Q: What does r2SCAN+rVV10 give for the band of the Hf-Cl stretch of Cl bonded to Hf (the lower in wavenumber of 2 such; one mode per cell) at the reacting site after the step Si-O-H* + HfCl4 → Si-O-HfCl3* + HCl (earlier: SiCl4 binds at O-H and loses Cl as HCl, then H2O replaces the grafted group's Cl with OH, releasing HCl (three times)) on OH-terminated α-cristobalite SiO2(101) with 4.9 single Si-OH groups per nm² (1.6 nm² supercell) (remark: not checked against measurements; the product may have lower forms; less sure, as it couples to atoms that were held)?
A: The surface-normal component of the infrared intensity per cell is 0.7 km/mol.